First-principles data

Pd2AgZn (Fm-3m, no. 225), neutral antisite palladium on the silver sublattice (Pd_Ag), 32-atom supercell, referenced to the pure elements by DFT-HSE06 (remark: doubtful: it includes the strain energy of another functional's geometry) → E_f -0.11 eV
U4Sb4Bi3As (I-42m, no. 121) by PET-OMat-S (machine-learned potential) → shear sound speed (polycrystalline) 1.718 km s⁻¹, θD^el 189.3 K
NbO (Pm-3m), Rh substituting for Nb, 1 in 12 by DFT-HSE06 → substitutional energy 2.46 eV
MgAg2TiS4 (I-4, no. 82), (100) face, 8.5 Å thick film by DFT-HSE06 → average nearest-neighbor distance 2.315 Å, vertical distance between the film's topmost and bottommost nuclei 8.691 Å, minimum atomic pair distance r_min 2.170 Å
Mo2Zn9Al3 (P-3m1), neutral Zn-on-Mo antisite, 42-atom cell, from the pure elements by MACE-MPA-0 (machine-learned potential) → E_f 1.95 eV
MgScTiS4 (Imma, no. 74), hafnium atom occupying a titanium lattice site (Hf_Ti), 1 out of 4 by DFT-HSE06 → near-Fermi-level density of states (DOS, window half-width ≈ 0.4 eV) 0.153 states/eV per atom, spin polarization around the Fermi energy 40.10 %, net spin magnetic moment per cell 3.848 μ_B, largest on-site spin moment 1.116 μ_B
Sn2Ge5Se3Te4 (P1, no. 1), neutral selenium vacancy defect (v_Se) (4-fold site), 28-atom supercell, referenced to the pure elements by DFT-HSE06 (remark: doubtful: it includes the strain energy of another functional's geometry) → E_f 1.90 eV
La2Rh4GaSn3 (C222, no. 21), bismuth atom occupying a tin lattice site (Bi_Sn) (4-fold site), 1 out of 9 by BEEF-vdW (remark: doubtful: it includes the strain energy of another functional's geometry) → substitutional energy 0.60 eV